## near-interfacial V_O defect with one H atom added, a-HfO2 on a-In2O3, 2.0 Å into the a-HfO2 from interface 1
HSE06 results
remark: one site in one model; includes a wider rearrangement of the stack; a lower structure may be missing; the passivant doesn't stay bonded at the defect; not checked against measurements
binding energy relative to interstitial H 5.4 Å into amorphous HfO2, bound positive, Fermi level at the amorphous In2O3 valence band edge: 0.32 eV
binding energy versus interstitial H 5.4 Å into amorphous HfO2, positive if bound, n-type limit with EF at the a-In2O3 CBM: 0.32 eV